compound; symmetry; system; functional; E_rel (reference: Cm ordering, 57% unlike pairs) [meV/atom]
AlGaN3Y; Cm, #8; Cm chemical order, 29% hetero-pairs; DFT (PBE); -0.629